K2PbHgBr6 (R3, No. 146) by r²SCAN+rVV10 shifted to the HSE06 gap -> ordinary index no at 589 nm (E ⊥ c) 2.23, nc(589 nm) 2.20
Ni21Sn2P6 (Fm-3m) by r2SCAN meta-GGA -> Bader volume averaged over Ni sites 10.9 Å3, Bader volume averaged over Sn sites 16.9 Å3, Bader volume averaged over P sites 11.9 Å3
Mg3Pd2Cu (P4/mmm, No. 123) by r2SCAN meta-GGA -> formation enthalpy -0.5 eV per atom
FeZr2S4 (Cm, No. 8) by r2SCAN meta-GGA -> elastic stiffness constant C46 -17.9 GPa